| Crystal | Symmetry | Functional | Result |
|---|---|---|---|
| tetragonal Hf3Ge | P4_2/n | DFT-r2SCAN | majority-minus-minority spin polarisation of the current 0.00 %; minimum directional plasma frequency 1.22 eV; largest plasma energy ħω_p along any direction 2.51 eV; ρλ product 31.4 10⁻¹⁶ Ω m²; best-axis ρλ product 16.7 10⁻¹⁶ Ω m²; product of bulk resistivity and mean free path along the least favourable axis 55.9 10⁻¹⁶ Ω m² |
| tetragonal Ir2Al3 | I4/mmm | DFT-r2SCAN | majority-minus-minority spin polarisation of the current 0.00 %; minimum directional plasma frequency 1.29 eV; largest plasma energy ħω_p along any direction 3.84 eV; ρλ product 21.7 10⁻¹⁶ Ω m²; best-axis ρλ product 15.4 10⁻¹⁶ Ω m²; product of bulk resistivity and mean free path along the least favourable axis 118.6 10⁻¹⁶ Ω m² |
| tetragonal Sc13Os3Te8 | P-4n2 | r²SCAN+rVV10 | majority-minus-minority spin polarisation of the current 0.00 %; rms Fermi velocity 1.47 10⁵ m/s; minimum directional plasma frequency 0.70 eV; ρλ product 71.7 10⁻¹⁶ Ω m²; best-axis ρλ product 61.3 10⁻¹⁶ Ω m²; product of bulk resistivity and mean free path along the least favourable axis 108.4 10⁻¹⁶ Ω m² |
| Au8Si3 | Ibam | DFT-r2SCAN | majority-minus-minority spin polarisation of the current 0.00 %; minimum directional plasma frequency 3.27 eV; largest plasma energy ħω_p along any direction 4.63 eV; ρλ product 19.1 10⁻¹⁶ Ω m²; best-axis ρλ product 14.4 10⁻¹⁶ Ω m²; product of bulk resistivity and mean free path along the least favourable axis 26.3 10⁻¹⁶ Ω m² |
| hexagonal cuprous telluride | P6_3/mmc | DFT-r2SCAN | majority-minus-minority spin polarisation of the current 0.00 %; minimum directional plasma frequency 4.13 eV; largest plasma energy ħω_p along any direction 5.20 eV; ρλ product 13.0 10⁻¹⁶ Ω m²; best-axis ρλ product 10.0 10⁻¹⁶ Ω m²; product of bulk resistivity and mean free path along the least favourable axis 15.3 10⁻¹⁶ Ω m² |
| monoclinic TiWO4 | C2/m | r²SCAN+rVV10 | majority-minus-minority spin polarisation of the current 0.00 %; rms Fermi velocity 1.45 10⁵ m/s; minimum directional plasma frequency 0.65 eV; ρλ product 133.0 10⁻¹⁶ Ω m²; best-axis ρλ product 115.8 10⁻¹⁶ Ω m²; product of bulk resistivity and mean free path along the least favourable axis 153.0 10⁻¹⁶ Ω m² |
| trigonal Au2Zn3 | P-3m1 | r²SCAN+rVV10 | majority-minus-minority spin polarisation of the current 0.00 %; rms Fermi velocity 11.59 10⁵ m/s; minimum directional plasma frequency 7.21 eV; ρλ product 9.9 10⁻¹⁶ Ω m²; best-axis ρλ product 9.5 10⁻¹⁶ Ω m²; product of bulk resistivity and mean free path along the least favourable axis 10.8 10⁻¹⁶ Ω m² |
| trigonal Sc4Te3I2 | P-3m1 | DFT-r2SCAN | majority-minus-minority spin polarisation of the current 0.00 %; largest plasma energy ħω_p along any direction 3.90 eV; ρλ product 22.6 10⁻¹⁶ Ω m²; best-axis ρλ product 15.2 10⁻¹⁶ Ω m²; rms Fermi velocity 4.17 10⁵ m/s; a-axis plasma frequency 3.90 eV |
| hexagonal Y3N2Cl | P6_3/mmc | DFT-r2SCAN | majority-minus-minority spin polarisation of the current 0.00 %; minimum directional plasma frequency 1.35 eV; largest plasma energy ħω_p along any direction 3.44 eV; ρλ product 26.5 10⁻¹⁶ Ω m²; best-axis ρλ product 19.1 10⁻¹⁶ Ω m²; product of bulk resistivity and mean free path along the least favourable axis 120.6 10⁻¹⁶ Ω m² |